DFT results

## In3BN2P2 in P3m1
HSE06 results
remark: doubtful: it includes the strain energy of another functional's geometry
formation energy: 0.05 eV/atom

## Ta3Nb4 in R3m
vdW-DF3-opt1 results
remark: doubtful: it includes the strain energy of another functional's geometry
formation energy: 0.00 eV/atom

## InSb in Cmcm
HSE06 results
remark: doubtful: it includes the strain energy of another functional's geometry
formation energy: -0.04 eV/atom
experiment: InSb (ZnS type, F-43m): formation enthalpy -30.7 kJ/mol (298 K)

## SrCaNI in P6_3mc
LDA results
formation energy: -1.50 eV/atom

## Ir2AgZn5 in I4/mmm
r2SCAN results
remark: doubtful: it includes the strain energy of another functional's geometry
formation energy: -0.15 eV/atom

## C10H12N2O8Se2 in P-1
r2SCAN+D3(BJ) results
formation energy: -0.26 eV/atom

## TiMo2Mn in F-43m
PET-OMat-S (machine-learned potential) results
formation energy: -0.13 eV/atom

## HgMnTe2 in P3m1
LDA results
remark: not the ground state
formation energy: 0.12 eV/atom

## Ta4Mo3 in I4mm
PBEsol results
formation energy: -0.13 eV/atom

## CoSi2 in Pnnm
LDA results
remark: doubtful: it includes the strain energy of another functional's geometry
formation energy: -0.31 eV/atom
experiment: CoSi2 (Fm-3m): formation enthalpy -103 kJ/mol

## Ti2Ag3 in P4/nmm
PBEsol results
formation energy: -0.02 eV/atom

## ZrCu4Ga in F-43m
r2SCAN results
formation energy: -0.15 eV/atom

## Zr2WAg in P4/mmm
HSE06 results
remark: doubtful: it includes the strain energy of another functional's geometry
formation energy: 0.04 eV/atom

## Ta2P in Pnma
rev-vdW-DF2 results
remark: doubtful: it includes the strain energy of another functional's geometry
formation energy: -0.66 eV/atom

## Pd4Zn3Al in I4/mmm
N12 results
formation energy: -0.66 eV/atom

## Cu2CdSnS3Se in Cm, Cm ordered phase, 50% dissimilar pairs
r2SCAN-L results
remark: doubtful: it includes the strain energy of another functional's geometry
formation energy: -0.41 eV/atom